r2SCAN on HSE06 geometries predicts that the Sc_Si-V_C associate in 4H-SiC (4H polytype, charge -2, spin 1/2, on the hexagonal site of C and the quasi-cubic site of Si, about Cs symmetry, nucleus: C with 4 Si at 1.85 to 1.90 Å, 3.58 Å from the atom with the most spin, mean of 2 alike) has a net spin on the atom (in its Voronoi cell) of 0.016 electrons. ωB97M-V/SMD//B3LYP-D4 predicts that Ga–As bond cleavage in Ga(OH)2(H2O)-AsH2 (a cluster model of GaAs) by H3PO4 in aqueous solution (with 4 extra explicit water molecules and 1 M etchant, route where the new group first attaches to the metal) (remark: this method missed its lab check; includes the metal's uptake of water; the metal may hold too few waters) has a Gibbs energy of the third transition state relative to the separated reactants (Ga-As breaks, 25 °C) of -4.3 kJ/mol. hybrid DFT (HSE06) predicts that Pd on Y's site in rhombohedral YOF (R-3m) has a distance from the Pd atom to its nearest neighbour, O (charge +1) of 1.93 Å, a displacement of the Pd atom from the lattice site (charge +1) of 0.23 Å, a distance from the Pd atom to its nearest neighbour, O (charge 0) of 1.90 Å, a displacement of the Pd atom from the lattice site (charge 0) of 0.83 Å, a distance from the Pd atom to its nearest neighbour, O (charge -1) of 1.96 Å and a displacement of the Pd atom from the lattice site (charge -1) of 1.06 Å. HSE06 on r2SCAN+rVV10 geometries predicts that ZrO2 (polar orthorhombic Pca2₁) doped with Gd on 12.5% of the cation sublattice and charge-balanced by vacancies on 3.12% of O sites ((001) film, in-plane biaxial strain +2%, a single quasi-random Zr28Gd4O62 configuration, best (lowest) unconstrained path found for reversing P in 32 f.u.) (remark: a more distorted form of the stress-free polar phase is lower; 4f levels left out) has a calculated band gap (at the transition state) of 4.91 eV. DFT (r2SCAN) predicts that In diffusion by exchange with a vacancy in ScAl (Pm-3m, #221) (initial configuration In on Sc site plus V(Sc), ground-state pair has In shifted to the Al site) (remark: this method missed its lab check; the whole cell distorts, so it may depend on the cell's size; an upper bound) has an activation energy of diffusion at a fixed vacancy concentration of 1.34 eV. DFT (r2SCAN) gives an O atom (bonded to 4 Zn; 4.00 Å from the defect) at two interstitial H from a split H2 (charge 0; as one H on metal and a hydroxyl; the metals nearest to either H are Zn at 1.6 Å, Zn at 2.3 Å, Zn at 2.4 Å, Zn at 2.4 Å and Zn at 2.6 Å) in amorphous InZnO_x (In/Zn = 1/3) (remark: not checked against measurements; a learned potential made the glass; with the core hole its sign may differ) an initial-state O 1s binding-energy shift (relative to its element's mean in the defect-free film) of -0.14 eV and an initial-state O 1s binding-energy shift (relative to the same atom without the defect) of 0.13 eV. DFT (r2SCAN) predicts that a free-standing 5.08 nm thick (110) film of IrAl (Pm-3m) (24 atomic layers, 300 K, current along [1-10]) (remark: not checked against measurements) has a ballistic conductance per width of 16.6 G₀/nm, a ballistic conductance per cross-sectional area of 0.253 ×10¹⁵ S/m², a ratio to the bulk's ballistic conductance per area of 0.825 and a ratio to the bulk's conductivity (at the same constant relaxation time) of 0.644. ωB97M-V with measured sublimation enthalpies and rev-vdW-DF2's formation energy of the solid predicts that the overall reaction Ti(N(CH3)2)4(g) + 2 SiH2Cl2(g) → TiSi2(s) + 2 HN(CH3)2(g) + 2 CH3NCH2(g) + 4 HCl(g) (remark: this method missed its lab check) has a reaction enthalpy at 298 K of 4.39 eV.